{"compound": "bare amorphous InGaZnO4 substrate", "system": "surface Zn atom (bonded to 3 O, and to F of the adsorbate; 1.8 Å below the adsorbate-free surface's top heavy atom) beside intact adsorbed ClF3, adsorption density 0.86 nm⁻²", "method": "r2SCAN+rVV10", "remark": "one small patch, and a learned potential made the glass; partly dissociated, with a bond stretched by over 18%; at best metastable, as a reacted form is lower", "shortest Zn-O bond distance [angstrom]": 1.91, "d_max(Zn–O) [angstrom]": 2.03, "surface–adsorbate Zn–F bond length [angstrom]": 1.97}
{"compound": "hydroxylated (0001) surface of wurtzite ZnO with 5.6 bridging OH groups per nm²", "system": "surface Zn atom (bonded to 4 O; 1.2 Å below the adsorbate-free surface's top heavy atom; one of 3 alike) beside the adsorbed product of the step O-H* + GaEt3 → O-GaEt2* + C2H6, adsorption density 0.92 nm⁻²", "method": "r2SCAN+rVV10", "remark": "the slab has an unscreened polarization field; the product may have lower forms", "shortest Zn-O bond distance [angstrom]": 1.96, "d_max(Zn–O) [angstrom]": 2.06}